First-principles data

crystal	symmetry	case	method	result
MgZr3As4	Cmmm	-	r2SCAN	R at λ = 450 nm 34 %; R at λ = 550 nm 39 %; R at λ = 633 nm 47 %; R at λ = 650 nm 47 %
BaCdSiSe4	Ama2	-	r2SCAN+SOC	spin splitting of the valence band 0.00 meV; valence-band spin-splitting strength αv 0.08 eV Å; conduction-band spin splitting 0.00 meV; CB spin-splitting coefficient α 0.07 eV Å
Rb3Ag(SeO4)2	P-3m1	-	HSE06	calculated electronic band gap 4.3 eV
Mg4Rh3Ag	I4/mmm	-	r2SCAN	11 component of the elastic stiffness tensor in Voigt notation 198 GPa; 12 component of the elastic stiffness tensor in Voigt notation 55.6 GPa; 13 component of the elastic stiffness tensor in Voigt notation 84.5 GPa; 33 component of the elastic stiffness tensor in Voigt notation 164 GPa; 44 component of the elastic stiffness tensor in Voigt notation 71.2 GPa; 66 component of the elastic stiffness tensor in Voigt notation 43.8 GPa
Rb3MnNp2Te6	C2/m	237Np Mössbauer spectrum	r2SCAN+rVV10	Np Mössbauer isomer shift with respect to NpAl2 15 mm/s
Sc8MgC5	C2/m	-	r2SCAN	mean net atomic charge of Sc from Bader analysis 1.60 e; mean net atomic charge of Mg from Bader analysis -1.43 e; mean net atomic charge of C from Bader analysis -2.27 e
MgCu4As2	P42/mnm	-	r2SCAN	unscreened free-electron (Drude) plasma energy 3.22 eV; minimum principal-axis bare plasma energy ħω_p,min 2.61 eV; position of the lowest plasmon resonance 16.74 eV; opaque-surface solar absorptance α_sol 50 %; fraction of daylight transmitted by a 10-nm-thick film 16 %; width of the hyperbolic region 0.00 eV
PaI4	C2/c	-	r2SCAN+rVV10	maximum spin moment within an atomic sphere 1.01 μB
aravaipaite (Pb3AlF9·H2O)	P-1	-	r2SCAN	me* (DOS) 1.7 m₀; NC (300 K) 5.4e+19 cm⁻³; energy separation to the next conduction band 0.05 eV; mh* 24 m₀; density of states effective mass of holes 13 m₀; hole effective density of states (Nv) at 300 K 1.1e+21 cm⁻³
Ca2YPt2	P4/mbm	-	r2SCAN	interband ε2 at 3 eV 9.3; interband ε2 at 5 eV 6.2
NiRuIr2	P4/mmm	-	r2SCAN	absolute value of the spin moment μS at the Ni site (SOC included) 0.51 μB; total spin magnetic moment with spin-orbit coupling 0.66 μB per formula unit
PbScInCl6	P312	-	r2SCAN	Eg (r2SCAN, no SOC) 2.94 eV
C14H14CuN8O12	P-1	-	r2SCAN+rVV10	mean atomic volume 9 Å3/atom
Co3RhPt4	Pmma	-	r2SCAN	Co 3d electron count per atom (filled states) 7.6; band center ε_3d − EF of occupied Co states -2.91 eV; Rh 4d electron count per atom (filled states) 8.3; band center ε_4d − EF of occupied Rh states -3.03 eV; Pt 5d electron count per atom (filled states) 9.0; band center ε_5d − EF of occupied Pt states -3.82 eV
MgAg14Sb	Amm2	-	r2SCAN	DOS(EF) (with SOC) 0.25 per eV per atom
Ta2W2Ru	I4/mmm	-	r2SCAN	mean atomic volume 16 Å3/atom
LaHf2Zn9	R-3m	-	r2SCAN	heat of formation -0.3 eV per atom
ThRhBi	F-43m	-	r2SCAN+rVV10	calculated volume deformation potential of the minimum direct band gap -6.75 eV; incompressibility K 116 GPa
La2Au3ZnSi4	P-4m2	-	r2SCAN	average Bader volume per La atom 21.5 Å³; average Bader volume per Au atom 23.9 Å³; average Bader volume per Zn atom 15.2 Å³; average Bader volume per Si atom 16.2 Å³
C2H8I3N	Pccn	-	r2SCAN+rVV10	C 2p electron count per atom (filled states) 3.1; occupied C 2p band centre relative to the VBM -5.49 eV; H 1s electron count per atom (filled states) 0.6; occupied H 1s band centre relative to the VBM -5.56 eV; N 2p electron count per atom (filled states) 3.1; occupied N 2p band centre relative to the VBM -7.81 eV
CrTeBr	P3m1	-	r2SCAN+rVV10	absolute value of the spin moment μS at the Cr site (SOC included) 3.16 μB; absolute value of the spin moment μS at the Te site (SOC included) 0.23 μB; total spin magnetic moment with spin-orbit coupling 3.01 μB per formula unit
In2Sn2S5	C2/m	-	r2SCAN+rVV10	shear modulus 18.7 GPa; Young's modulus (Y) 47.9 GPa; Poisson's ratio σ 0.28; density 4.62 g/cc; incompressibility K 31.1 GPa; elastic anisotropy (universal index) 1.2
LaAgGa	C2/m	-	r2SCAN	resistivity–mean free path product along the worst axis 30.2 ×10⁻¹⁶ Ω m²
NiRh3B2	Ibam	-	r2SCAN	principal EFG component Vzz at the Ni site -2.51 ×10²¹ V/m²; EFG asymmetry parameter η at the Ni site 0.52; Ni quadrupolar coupling magnitude 9.83 MHz; highest zero-field quadrupole resonance frequency of the Ni nuclei 5.13 MHz; principal EFG component Vzz at the B site 0.07 ×10²¹ V/m²; EFG asymmetry parameter η at the B site 0.67
Sb3TeSe6	P21/m	-	r2SCAN+rVV10	heat of formation -0.1 eV per atom
Cu2HfSeS2	C2/m	-	r2SCAN	calculated Eg^dir 0.63 eV; calculated band gap with SOC 0.51 eV
La8InGa2	Immm	-	r2SCAN	N(EF) 0.97 per eV per atom
C24H22N4O8S2	P-1	-	r2SCAN+rVV10	heat of formation -0.3 eV per atom
C13H15ClN2O6	P21	-	r2SCAN+rVV10	energy above hull (E_hull) 309 meV/atom; cohesive energy per atom 4.74 eV per atom; density 1.58 g/cc
CdAuO2	P-1	-	HSE06	calculated electronic band gap 2.2 eV
Y6MgCu2	Immm	-	r2SCAN	average Bader volume per Y atom 24.1 Å³; average Bader volume per Mg atom 37.9 Å³; average Bader volume per Cu atom 30.0 Å³
Ba3Cu4Sb4	C2/m	-	r2SCAN+rVV10	incompressibility 55 GPa